First-principles data

| Crystal | System | Functional | ΔEf [eV] |
|---|---|---|---|
| tetragonal tin monoxide | neutral tin vacancy defect (v_Sn), biaxially strained by -0.75% in the (001) plane, supercell of 32 atoms, oxygen-rich | PBE+D3(BJ) | -0.6 |